Computed values

Within r2SCAN+rVV10, the short-circuited Rh/PbTiO$_3$/Rh heterostructure (tetragonal P4mm film, all layers (001)-oriented) (N = 16 cation planes, terminations TiO$_2$ (bottom) and PbO (top), Rh electrodes, fcc, in-plane lattice set by the film, sharp interfaces, single domain, P toward the top interface, planes indexed from the interface that P points away from) (remark: not checked against measurements) is found to have a density of states at the Fermi level in cation plane 13 of 0.00088 per eV per cation, a density of states at the Fermi level in cation plane 14 of 0.0024 per eV per cation, a density of states at the Fermi level in cation plane 15 of 0.020 per eV per cation and a density of states at the Fermi level in cation plane 16 of 0.093 per eV per cation.